{"formula": "thermal ALD of Ir on Ir(111) from Ir(CH2CHCHCH2)Cp, then O2, then NH3", "case": "doses: 10 Pa for 2 s then 100 Pa for 10 s then 100 Pa for 10 s, with 5 s purges", "xc": "a mean-field microkinetic model on rev-vdW-DF2 (worse than guessing on published processes)", "remark": "this model missed its lab check; the model has no sink for the precursor's carbon, so any that stays limits growth; etching; that may be false, as this functional puts deposition too far uphill; the outcome rests on a by-product's vapour pressure, which is very unsure; etching may be this functional's error", "net Ir GPC at 400 °C [atoms/nm²]": -4.9}